{"compound": "a-HfO2 functionalized with OH at 6.7 groups/nm²", "system": "N atom (in C7H11HfN; bonded to 2 C and Hf, and to Hf of the surface) of the adsorbed product of the step O-H* + O-Hf(C5H5)(NMe2)2* → (O)2Hf(C5H5)(NMe2)* + HNMe2 (earlier: HfCp(NMe2)3 binds at O-H and loses NMe2 as HNMe2), at a coverage of 0.84/nm²", "method": "r2SCAN+rVV10", "remark": "one small patch, and a learned potential made the glass; the product may have lower forms", "internuclear distance of the nitrogen-carbon bond [angstrom]": 1.47, "internuclear distance of the nitrogen-hafnium bond [angstrom]": 2.31, "nitrogen–hafnium bond distance to the surface [angstrom]": 2.29, "vertical position with respect to the top non-H surface atom prior to adsorption [angstrom]": -0.8}
{"compound": "(001)-oriented anatase TiO2 after surface hydroxylation (4.7 × 10¹⁴ terminal OH groups/cm²)", "system": "N atom (in C6H16N2Ti; bonded to 2 C and Ti; one of 2 alike) of the adsorbed product of the step O-H* + O-Ti(NEtMe)3* → (O)2Ti(NEtMe)2* + HNEtMe (earlier: Ti(NEtMe)4 binds at O-H and loses NEtMe as HNEtMe), at a coverage of 0.78/nm²", "method": "r2SCAN+rVV10", "remark": "the real surface's full reconstruction is left out; the product may have lower forms", "internuclear distance of the nitrogen-carbon bond [angstrom]": 1.45, "internuclear distance of the nitrogen-titanium bond [angstrom]": 1.88, "vertical position with respect to the top non-H surface atom prior to adsorption [angstrom]": 2.5}
{"compound": "α-cristobalite SiO2(101) surface with 4.9 OCH3 groups per nm²", "system": "N atom (in C2H6N; bonded to 2 C, and to C of the surface) of reacted SiMe3(NMe2) (split into C3H9Si (on O) and C3H9N (with CH3 from the slab, with no bond to the surface)), at a coverage of 0.61/nm²", "method": "r2SCAN+rVV10", "remark": "other products may be lower", "internuclear distance of the nitrogen-carbon bond [angstrom]": 1.45, "nitrogen–carbon bond distance to the surface [angstrom]": 1.45, "vertical position with respect to the top non-H surface atom prior to adsorption [angstrom]": 2.1}
{"compound": "bare (111)-oriented aluminum surface", "system": "N atom (bonded to 2 C and Si, and to Al of the surface) of intact adsorbed SiMe2(NMe2)2, at a coverage of 0.91/nm²", "method": "r2SCAN+rVV10", "internuclear distance of the nitrogen-carbon bond [angstrom]": 1.49, "internuclear distance of the nitrogen-silicon bond [angstrom]": 1.85, "nitrogen–aluminum bond distance to the surface [angstrom]": 2.18, "vertical position with respect to the top non-H surface atom prior to adsorption [angstrom]": 2.9}
{"compound": "bare CoSi2(111), ending in a Si-Co-Si trilayer", "system": "N atom (bonded to 2 C and Al) of intact adsorbed Al(NMe2)3, coverage 0.91 per nm²", "method": "r2SCAN+rVV10", "internuclear distance of the nitrogen-carbon bond [angstrom]": 1.44, "internuclear distance of the nitrogen-aluminum bond [angstrom]": 1.81, "vertical position with respect to the top non-H surface atom prior to adsorption [angstrom]": 3.3}
{"compound": "C", "space_group": "Fd-3m", "system": "interstitial N, charge 0, C2v symmetry", "method": "PBEsol at r2SCAN's lattice", "shortest N–C bond length at the defect [angstrom]": 1.274}